* O⁺ fragment ion production via e⁻ + W(O)H → WH + O⁺ + 2e⁻ in the gas phase: PBE0-D3(BJ)//ωB97X-D3(BJ) (remark: not checked against measurements) 0 K thermochemical threshold energy 20.74 eV
* the gas-phase dissociative electron attachment e⁻ + TiCp2Me2 → TiCp2Me⁻ + CH3: PBE0-D3(BJ)//ωB97X-D3(BJ) (remark: not checked against measurements) 0 K thermochemical threshold energy 1.28 eV
* the gas-phase dissociative ionization e⁻ + ZrCp(NMe2)3 → ZrCp(NMe2)2⁺ + NMe2 + 2 e⁻: r2SCAN-D4//ωB97X-D3(BJ) (remark: not checked against measurements) 0 K thermochemical threshold energy 8.56 eV
* the gas-phase dissociative electron attachment e⁻ + HfF3(OH) → HfF3 + OH⁻: CCSD(T)//ωB97X-D3(BJ) (remark: not checked against measurements) 0 K thermochemical threshold energy 4.04 eV
* SiClI2⁻ + F dissociation channel of electron attachment to an isolated SiFClI2 molecule: CCSD(T)//ωB97X-D3(BJ) (remark: not checked against measurements) 0 K thermochemical threshold energy 3.16 eV
* gas-phase EI fragmentation pathway SiF3(NiPr2) + e⁻ → [SiF3]⁺ + NiPr2 + 2e⁻: r2SCAN-D4//ωB97X-D3(BJ) (remark: not checked against measurements) 0 K thermochemical threshold energy 13.40 eV
* dissociative electron ionisation of isolated BH3(PH3) (products: BH3, PH3⁺, 2 e⁻): PBE0-D3(BJ)//ωB97X-D3(BJ) (remark: not checked against measurements) 0 K thermochemical threshold energy 10.87 eV
* gas-phase dissociative electron attachment e⁻ + ScMe2 → ScMe⁻ + CH3: CCSD(T)//ωB97X-D3(BJ) (remark: not checked against measurements) 0 K thermochemical threshold energy 1.95 eV
* gas-phase EI fragmentation WClBr3 + e⁻ → [WBr3]⁺ + Cl + 2e⁻: ωB97M-V//ωB97X-D3(BJ) (remark: not checked against measurements; a ground state's spin is unsure) 0 K thermochemical threshold energy 11.94 eV
* gas-phase ion-pair formation e⁻ + Hf(OMe) → Hf⁺ + OCH3⁻ + e⁻: r2SCAN-D4//ωB97X-D3(BJ) (remark: not checked against measurements; an atom's spin-orbit lowering may be too small) 0 K thermochemical threshold energy 10.28 eV
* the gas-phase dissociative electron attachment e⁻ + Et2O → CH3CHOCH2CH3⁻ + H, parent molecule: diethyl ether: ωB97M-V//ωB97X-D3(BJ) (remark: not checked against measurements) 0 K thermochemical threshold energy 4.19 eV
* gas-phase dissociative ionization e⁻ + ZrCl(NMe2)2 → Zr(NMe2)2 + Cl⁺ + 2 e⁻: B2GP-PLYP-D3(BJ)//ωB97X-D3(BJ) (remark: not checked against measurements; a ground state's spin is unsure) 0 K thermochemical threshold energy 18.43 eV